Simulation summary

Within PBEsol0, GaBNP (Pmc21) is found to have a calculated E_g^dir of 2.149 eV.
Within optB86b-vdW, In₃Al₂LaTe₆ (Cm, monoclinic) (remark: doubtful: it includes the strain energy of another functional's geometry) is found to have a formation energy from the elements of -0.51 eV atom⁻¹.
InSc₂N₃ (I4/mmm, tetragonal) (+2.25% (001) biaxial strain, out-of-plane dimension fixed) was studied in B3LYP, where its calculated E_g^dir equals 2.125 eV.
C15 Cr₂Nb (Fd-3m, cubic) was studied in HISS, where its calculated energy band gap equals 0.00 eV.
Mn₆N (P-31m, trigonal) was studied in HSE, where its incompressibility equals 347 GPa.
Mo₃W₂Ta (P4/mmm, tetragonal) was studied in HSE, where its incompressibility equals 290 GPa.
ordered HgSe₀.₂₅Te₀.₇₅ (P3m1, trigonal) (cell parameters taken from Hg₄STe₃) was studied in r²SCAN (remark: without LO-TO splitting), where its top zone-centre optical mode equals 165 cm-1.
SnZr₂S₅Se (P3m1, trigonal) (at p = 2 GPa) was studied in HSE12s, where its calculated E_g^dir equals 1.893 eV.
Li3BrICl (Cc) was studied in r²SCAN, where its static dielectric constant κ equals 4.9.
Cu₂CaSiTe₄ (I-42m, tetragonal) was studied in LDA, where its conduction-band effective mass equals 0.56 m_0.
Within r²SCAN, AlMgY₂ (P4/mmm, tetragonal) (cell parameters taken from Y₂ZnAl) is found to have a ρλ figure of merit for basal-plane transport of 22.52 10⁻¹⁶ Ω m² and a product of resistivity and electron mean free path along the c direction of 23.20 10⁻¹⁶ Ω m².
ordered Si₀.₅Ge₀.₁₂₅Sn₀.₃₇₅ (R3m, rhombohedral) (+2% biaxial strain parallel to (0001)) was studied in GGA-PBEsol (remark: without LO-TO splitting), where its top zone-centre optical mode equals 443 cm-1.